Simulation summary

Hf3S4Se2 (C2/m) by PBE+D3(BJ) → mean spacing of the layers 5.902 Å